{"compound": "bare TiN (100) substrate", "system": "surface Ti atom (bonded to 5 N, and to Cl of the adsorbate; level with the adsorbate-free surface's top heavy atom; one of 5 alike) beside reacted WCl6 (split into Cl4W (on N and Ti) and 2 × Cl (on Ti)), adsorbed at an areal density of 0.86/nm²", "method": "RPBE ΔSCF on r2SCAN+rVV10 geometries", "remark": "its lab check passed, but had no case like this; other products may be lower", "core-level Ti 2p3/2 binding-energy shift (relative to the substrate's own line) [eV]": 0.23}